Crystal	Symmetry	Case	lab value	Method	Remark	Result
CaF8Sr3	No. 139	V_Sr^{×} center (site 2 of 2), supercell of 48 atoms	-	GGA-PBEsol	-	net spin moment of the cell 2 μB; largest spin moment on one atom 0.178 μB
BaGa2Ni	No. 63	-	-	r²SCAN	-	lattice constant a 4.090 Å; lattice constant b 12.08 Å; lattice constant c 7.103 Å
CoCu3In6	No. 156	Co_i^{×} center, supercell of 30 atoms	-	HSE	-	density of states within about 0.4 eV of the Fermi level 0.261 states/eV per atom; spin polarisation near the Fermi level -1.23 %; net spin moment of the cell 4.672 μB; largest spin moment on one atom 1.818 μB
AgPd2Sn	No. 123	Zn_Pd center, substituted fraction x = 1/16	-	SCAN+rVV10	doubtful: it includes the strain energy of another functional's geometry	substitution energy 0.66 eV
yttrium sesquiselenide (Y2Se3)	No. 70	(001) slab, 18.1 Å thin film	-	r²SCAN	-	surface energy 0.53 J/m²
CoLa	No. 166	Au_Co center, substituted fraction x = 1/14	-	r²SCAN	-	density of states within about 0.4 eV of the Fermi level 1.350 states/eV per atom
γ-disodium molybdate	-	Nb_Mo center, substituted fraction x = 1/4	undoped Na2MoO4 (Fd-3m): optical gap = 4.57 eV (absorption edge from [F(R)hv]^2 plot, UV-Vis diffuse reflectance)	LDA	-	theoretical widest gap near the Fermi level 3.871 eV; theoretical gap between filled and empty levels 0.000 eV
HfTi3Si2C6	P3m1	neutral C vacancy (site 4 of 6), 48-atom cell	-	r²SCAN+D3(BJ)-ATM	doubtful	theoretical widest gap near the Fermi level 0.554 eV
silver(I) selenite (Ag2SeO3)	No. 14	P_O center (site 3 of 3), x_P = 4.17%	-	GGA-PBEsol	-	net spin moment of the cell 0.966 μB; largest spin moment on one atom 0.129 μB
(0001) Al3Mo2V2 surface	No. 166	6.1 Å thin film	-	HSE	-	density of states within about 0.2 eV of the Fermi level 0.525 states/eV per atom
RbIrTe2	R-3m	(11-20) surface, 8.2 Å film	-	TASK	-	ionization potential 3.06 eV
HfTiNiSi3	Pm	-	-	LDA	-	theoretical band gap 0.00 eV
(001) BCrW surface	No. 62	10.6 Å thin film	-	HSE	-	density of states within about 0.2 eV of the Fermi level 0.432 states/eV per atom
CCr4P3	No. 5	-	-	GGA-PBEsol	-	density of states within about 0.4 eV of the Fermi level 0.682 states/eV per atom; energy of mixing from CrP and CrC in the Cmcm structure 108.4 meV/atom
Ti7As2S2	Imm2	Cl substituting for S, 1 in 6	-	MACE-MPA-0 (machine-learned potential)	-	substitution energy 2.28 eV
Au3Pd8	No. 12	-	-	LDA	-	density of states within about 0.4 eV of the Fermi level 1.472 states/eV per atom